Simulation summary

As2SeS2 in C2/m | r²SCAN+rVV10 | B0 24 GPa
CdZn3Se4 in P21 | r²SCAN+rVV10 | B0 64 GPa
Al4B9 in R-3m | r²SCAN | B0 195 GPa
PdPtS2 in Pmmm | r²SCAN | B0 125 GPa